Simulation summary

Crystal	System	Functional	Remark	Segregation energy at the most stable site, relative to a substitutional site in bulk Cu (negative = favorable segregation) [eV]
S at a Σ = 13 (320)[001] symmetric tilt GB in face-centred cubic Cu	0.69 nm² per solute atom	DFT (PBEsol)	the same calculation in r2SCAN missed its lab check	-0.84